DFT results

SCAN run on Tl2ZnI3Cl (P2_1) (remark: doubtful: it includes the strain energy of another functional's geometry) finished: E_f = -0.9 eV/atom